HSE06@PBE gives SnSi5C6 (Cm) (+1.5% uniaxial strain along [001]) a calculated energy band gap of 2.74 eV.
PBE predicts that Fe$_{3}$Ir$_{3}$AsP$_{2}$ (#6) has a calculated energy band gap of 0.00 eV.
PBE0 predicts that PbBrI (#216) (under 4 GPa pressure) has a calculated energy band gap of 3.55 eV.
HSE06@PBE gives GeSi5 (Imm2) a calculated energy band gap of 1.09 eV.